First-principles data

GGA-PBEsol gives a (001) slab of copper(II) tungstate [P2₁/c, #14] (7.9-Å-thick slab) (remark: not the ground state) a magnetic moment of 0.16 μB/atom.

HSE12s gives Sc4FeCo3 [I4/mmm] a DOS within ~0.4 eV of E_F of 0.303 states/eV per atom.

MACE-MPA-0 (machine-learned potential) predicts that InGa2AlO6 [C2/c] has a volume per atom of 11.4 Å³/atom.

HSE12 predicts that a nanosheet of GaIn₃Te₂Se₂ [Pm, #6] (1-layer slab) (remark: doubtful) has an EA of 4.11 eV.